{"compound": "gas-phase reaction CH2C(OH)CHCO → CH2C(O)CHCO + H", "method": "a collision-limit estimate on ωB97M-V//PBE0-D3(BJ) with Lindemann falloff", "remark": "not checked against measurements", "log10(k_max / s⁻¹) at 300 °C in 100 Pa N2, with k_max an upper bound on the rate constant": -14.0}
{"compound": "diamond cubic Si", "space_group": "Fd-3m", "system": "interstitial Li", "method": "DD-RSH-CAM", "remark": "a lower state may be missing; this method missed its lab check", "maximum stable charge state, q_max [e]": 1, "lowest thermodynamically stable charge state [e]": 0.00}
{"compound": "free-standing (-111) slab of monoclinic (P21/c) HfO2 with 6 cation layers", "system": "clean surfaces, 2 Lu substituting for Hf and 1 O vacancy per 44 Å² cell, dopants in the surface cation layer", "method": "r2SCAN+rVV10", "remark": "not checked against measurements", "average effective coordination number (ECN) of lutetium atoms": 5.4, "average nearest-neighbor bond length of Lu [Å]": 2.201, "average Bader charge on the lutetium atoms [e]": 2.13, "closest Lu···Lu contact distance [Å]": 3.43, "shortest Lu–vacancy distance d(Lu–V_O) [Å]": 2.18, "mean per-bond change in bond vector at large distances from the dopants [Å]": 0.01}
{"compound": "amorphous In-Ga-Zn oxide (In:Ga:Zn = 5:1:6)", "system": "Zn atom (bonded to 3 O and 1 H; to 4 O without the defect; 1.65 Å from the defect) at an O vacancy holding one H (charge -1; as H on metal; the missing O was bonded to 2 In and 2 Zn; nearest metals Zn at 2.0 Å, Zn at 2.1 Å, In at 2.1 Å, In at 2.3 Å and In at 3.7 Å)", "method": "r2SCAN", "remark": "not checked against measurements; a learned potential made the glass; metals trap two of the electrons, and in HSE06 such forms are almost never as stable as charge +1; includes a lasting rearrangement of the glass; without the cell's charged background, about 0.2 eV higher per unit of positive charge; with the core hole its sign may differ", "initial-state Zn 1s core-level shift (CLS) from the mean Zn binding energy in the defect-free film [eV]": 0.88, "change in the atom's initial-state Zn 1s binding energy on introducing the defect [eV]": 0.65}
{"compound": "neutral Fe atom interacting with a neutral Ba atom in vacuum", "system": "most stable electronic state found within the spin-unrestricted approach", "method": "scalar-relativistic Hartree-Fock", "remark": "unlike r2SCAN's", "difference between the numbers of majority- and minority-spin electrons at 1.8 Å": 4, "difference between the numbers of majority- and minority-spin electrons at 2 Å": 4}
{"compound": "a-SiO2 (1.4 free OH nm⁻²)", "system": "etch step (*O)3SiF + HF(g) → (*O)2SiF2 + *OH (HF breaking the Si-O back bond), Si site with initial bond lengths Si-F 1.58 Å and Si-O 1.62, 1.64, 1.66 Å, breaking the 1.66 Å bond, 1.45 nm² cell", "method": "transition-state theory on HSE06-D3(BJ)//r2SCAN+rVV10", "remark": "r2SCAN+rVV10 missed its lab check on barriers; one patch of a glass that a learned potential made; one site of one small amorphous model; the surface is metastable, as it has a lower form", "decadic logarithm of the barrier-crossing frequency per vacant site in s⁻¹ from the gas at 1 Torr and 25 °C": -5.1, "decadic logarithm of the barrier-crossing frequency per vacant site in s⁻¹ from the gas at 1 Torr and 250 °C": -1.9, "decadic logarithm of the barrier-crossing frequency per vacant site in s⁻¹ from the gas at 1 Torr and 600 °C": -0.1, "log₁₀ of the surface reaction rate constant k (s⁻¹) from the adsorbed state at 25 °C": -1.5, "log₁₀ of the surface reaction rate constant k (s⁻¹) from the adsorbed state at 250 °C": 4.3, "log₁₀ of the surface reaction rate constant k (s⁻¹) from the adsorbed state at 600 °C": 7.3}
{"compound": "Ru_Mo in free-standing monolayer 2H-MoTe2", "method": "HSE06", "remark": "a hybrid suits the metal reservoir poorly; a lower bound, as the guest's own compounds aren't counted; not checked against measurements", "E_form (neutral, Mo-rich, hcp Ru reservoir) [eV]": 0.87, "E_form (neutral, Te-rich, hcp Ru reservoir) [eV]": -0.13}
{"compound": "CC(O)CHC(C)O_ads on molybdenum (111)", "method": "rev-vdW-DF2", "remark": "this method missed its lab check", "E_form (ref. CH4(g), H2O(g), H2(g)) [eV]": 4.36}
{"compound": "aqueous cleavage of the B-O bond of B(OH)2-OSi(OH)3 (a cluster model of borosilicate glass) by HF with HCl", "system": "3 more waters included explicitly, 1 mol dm⁻³ etchant with its components already associated, proceeds associatively", "method": "PBE0-D3(BJ)/SMD//B3LYP-D4", "remark": "this method missed its lab check; in ωB97M-V/SMD it lies below a neighboring minimum, so is no barrier from that side", "ΔG of TS2 vs. separated reactants (H transfer, 25 °C) [kJ/mol]": 16.0}
{"compound": "amorphous Al2O3 with 7.2×10¹⁴ OH/cm²", "system": "reaction SnCl4 → SnCl3* + Cl*, 10 Pa gas pressure, 1.11 nm² cell", "method": "transition-state theory on rev-vdW-DF2//r2SCAN+rVV10", "remark": "this method missed its lab check on sticking probabilities; one patch of a glass that a learned potential made; other bonds change too; the slab has a lower form; with estimated vibrations", "log10(k/s⁻¹) from the adsorbed state at 250 °C": 6.9}
{"compound": "CsK2", "space_group": "P63/mmc", "system": "crystal structure from r2SCAN", "method": "r2SCAN + spin-orbit coupling + Boltzmann transport with a constant mean free path", "remark": "the same calculation in r2SCAN missed its lab check", "normal Hall coefficient at 295 K (low field along a, negative for n-type conduction) [×10⁻¹⁰ m³/C]": -6.58, "RH (ordinary, B → 0, B ∥ c, T = 295 K, negative if electron-like) [×10⁻¹⁰ m³/C]": -0.588, "ordinary RH at 295 K (low-field limit, directional average, negative if electron-like) [×10⁻¹⁰ m³/C]": -4.58}
{"compound": "CuAl2", "space_group": "I4/mcm", "system": "freestanding 1.84-nm-thick (110)-oriented thin film, [1-1-1] transport at 300 K, 17-atomic-layer slab with two Al-terminated surfaces, each cleaved 1.35 Å above the underlying Al layer, top side carrying an ordered F adlayer of 4.9 × 10¹⁴ atoms/cm²", "method": "RPBE on rescaled r2SCAN geometries", "remark": "not checked against measurements", "ballistic Landauer conductance per width [G₀/nm]": 15.3, "ballistic conductance per unit area [×10¹⁵ S/m²]": 0.634, "Sharvin conductance per unit area relative to the bulk value": 0.653, "bulk-normalized conductivity (CRTA, same τ as bulk)": 0.451, "ballistic conductance ratio G/G_clean (same crystallographic direction)": 0.787}